Simulation summary

formula; case; theory; remark; Ir 4f7/2 BE (vs. EF, one-point calibration to experiment) [eV]; ΔEB(Ir 4f7/2) relative to the substrate line [eV]; initial-state term of ΔEB(Ir 4f7/2) relative to the substrate line [eV]; ΔBE_final(Ir 4f7/2) vs. substrate peak [eV]
(111) surface of iridium with 25% of its fcc hollows occupied by oxygen in a 2×2 superstructure; "surface Ir atom (bonded to 9 Ir, and to Cl of the adsorbate; 1.2 Å below the adsorbate-free surface's top heavy atom) beside intact adsorbed MoOCl4, coverage 0.98 × 10¹⁴ cm⁻²"; r2SCAN ΔSCF on r2SCAN+rVV10 geometries; "its lab check passed, but had no case like this; at best metastable, as a reacted form is lower"; 60.43; -0.38; -0.44; 0.06